DFT results

Formula & Space group & System & Functional & Remark & Result \\
\hline
MgY4Te5 & I4/m & neutral Y interstitial, 30-atom cell & r²SCAN & - & density of states within about 0.4 eV of the Fermi level 0.554 states/eV per atom \\
NiZnAs & F-43m & neutral As-on-Ni antisite, 24-atom cell & HSE & - & density of states within about 0.4 eV of the Fermi level 0.261 states/eV per atom \\
Sr2RuGa6 & P-3 & - & vdW-DF2 & - & density of states within about 0.4 eV of the Fermi level 0.471 states/eV per atom \\
MgRh3B & Amm2 & neutral interstitial boron, calculated in a cell of 30 atoms & optB86b-vdW & - & density of states within about 0.4 eV of the Fermi level 0.599 states/eV per atom \\
Y3TiFe8 & Cm & substitutional nickel on the iron site (site 2 of 4), 1-in-24 replacement & GGA-PBEsol & doubtful & density of states within about 0.4 eV of the Fermi level 0.937 states/eV per atom; spin polarisation near the Fermi level -14.03 %; net spin moment of the cell 33.93 μB; largest spin moment on one atom 1.854 μB \\
L12 Ni3Sn & - & substitutional tungsten on the tin site, 1-in-8 replacement & BLYP & - & density of states within about 0.4 eV of the Fermi level 0.563 states/eV per atom \\
WIr2Rh & Amm2 & - & r²SCAN+SOC & - & density of states within about 0.4 eV of the Fermi level 0.603 states/eV per atom \\
Hf3Co2Si3 & Cmcm & - & SOGGA & - & density of states within about 0.4 eV of the Fermi level 0.715 states/eV per atom \\
D022 NbAl3 & I4/mmm & Zr substituting for Al (site 1 of 2), 1 in 27 & r²SCAN+D3(BJ)-ATM+SOC & - & density of states within about 0.4 eV of the Fermi level 0.181 states/eV per atom \\
Ca2IrAgC & P4/mmm & - & HSE12 & - & density of states within about 0.4 eV of the Fermi level 0.267 states/eV per atom \\
IrPd3Ni4Si8 & Cm & neutral Pd interstitial, 32-atom cell & r²SCAN & - & density of states within about 0.4 eV of the Fermi level 0.272 states/eV per atom \\
Zr3InN & Cmcm & neutral missing zirconium atom (15-fold site), calculated in a cell of 30 atoms & HISS & - & density of states within about 0.4 eV of the Fermi level 0.447 states/eV per atom \\